Simulation summary

According to r2SCAN+rVV10, TaNbW2Se6S2 (space group Pm) has a DOS within ~0.4 eV of E_F of 0.320 states/eV per atom.

According to PBEsol, SrCu2Sb2 (space group P4/nmm) has a DOS within ~0.4 eV of E_F of 0.292 states/eV per atom.

At the PBE level, neutral interstitial Ni (Ni_{i}) in Co3NiSi8 (space group I4/mmm) (supercell of 24 atoms) shows a DOS within ~0.4 eV of E_F of 0.226 states/eV per atom.

According to LDA (VWN), a Si dopant on a C site (SiC) in Y2CH2 (space group P-3m1) (on 1 of 6 sublattice sites) has a DOS within ~0.4 eV of E_F of 0.267 states/eV per atom.

According to PBE, an In dopant on a Si site (InSi) (site 3 of 4) in HfZrTi2Si4 (space group Pm) (x_In = 6.25%) has a DOS within ~0.4 eV of E_F of 0.401 states/eV per atom.

According to r2SCAN, NbCrN2 (space group P3m1) has a DOS within ~0.4 eV of E_F of 0.466 states/eV per atom, a spin polarization near E_F of 1.06 % and a maximum local spin moment of 2.232 Bohr magnetons.

At the r2SCAN level, neutral interstitial N (N_{i}) in HfTi3N4 (space group R-3m) (supercell of 32 atoms) shows a DOS within ~0.4 eV of E_F of 0.359 states/eV per atom.

At the rSCAN level, a P dopant on a Si site (PSi) (site 1 of 7) in SnSi7 (space group P3m1) (on 1 of 28 sublattice sites) shows a DOS within ~0.4 eV of E_F of 0.139 states/eV per atom.

At the PBEsol level, Ge substituting for Sb in Sb (space group C2/m) (under +0.75% of biaxial strain in the (11-20) plane, 3.12% Ge) (remark: doubtful) shows a DOS within ~0.4 eV of E_F of 0.261 states/eV per atom.

According to r2SCAN, a neutral Mo vacancy (next to 2 Mo, 1 Se and 5 Te) in a sheet of WMo3Se2Te6 (24-atom cell) has a DOS within ~0.4 eV of E_F of 0.344 states/eV per atom.

At the PBEsol level, BaPtSi3 (space group I4mm) shows a DOS within ~0.4 eV of E_F of 0.319 states/eV per atom.

At the LAK level, PtNiSi2 (space group Pmn2_1) shows a DOS within ~0.4 eV of E_F of 0.276 states/eV per atom.

At the LAK level, Hf2SSeTe2 (space group P3m1) (remark: doubtful: the average over energy may be far from the value at the Fermi level itself, and can even change the other way) shows a DOS within ~0.4 eV of E_F of 0.225 states/eV per atom.

At the r2SCAN level, a B dopant on a C site (BC) in Si7C (space group P-43m) (on 1 of 4 sublattice sites) (remark: doubtful) shows a DOS within ~0.4 eV of E_F of 0.132 states/eV per atom.

According to PBEsol, Mg6CdFeO8 (space group P4/mmm) (remark: doubtful) has a DOS within ~0.4 eV of E_F of 0.199 states/eV per atom and a spin polarization near E_F of -93.78 %.

At the r2SCAN level, MoGe2 (space group Pnma) shows a DOS within ~0.4 eV of E_F of 0.119 states/eV per atom.

According to PBEsol, a two-dimensional (2D) nanosheet of ZrSnS2Se2 (remark: doubtful) has a DOS within ~0.4 eV of E_F of 0.165 states/eV per atom.

According to PBE, a neutral Mo vacancy (site 1 of 2) in MoN (space group P63/mmc) (32-atom cell) has a DOS within ~0.4 eV of E_F of 0.375 states/eV per atom.

At the PBE level, a neutral Ni interstitial in millerite (NiS) (space group R3m) (30-atom cell) shows a DOS within ~0.4 eV of E_F of 0.526 states/eV per atom.

According to PBEsol, V substituting for Ti in Ti2ZrCN2 (space group I4/mmm) (1 in 10) has a DOS within ~0.4 eV of E_F of 0.376 states/eV per atom.

According to revPBE, a Ge dopant on a Si site (GeSi) (11-fold site) in Ti2Pd3Si2 (space group R3m) (x_Ge = 25%) has a DOS within ~0.4 eV of E_F of 0.454 states/eV per atom.

According to LDA, a Cu dopant on a Ni site (CuNi) in MnFeNi2 (space group P4/mmm) (x_Cu = 25%) has a DOS within ~0.4 eV of E_F of 1.070 states/eV per atom, a spin polarization near E_F of -24.55 %, a total spin moment m_s of the cell of 13.83 Bohr magnetons and a maximum local spin moment of 3.103 Bohr magnetons.

At the PBEsol level, neutral interstitial H (H_{i}) in SnGe3 (space group R3m) (supercell of 28 atoms) shows a DOS within ~0.4 eV of E_F of 0.154 states/eV per atom.

At the PBE level, Mg6CrZnO8 (space group P4/mmm) shows a DOS within ~0.4 eV of E_F of 0.070 states/eV per atom, a spin polarization near E_F of 75.56 % and a maximum local spin moment of 3.542 Bohr magnetons.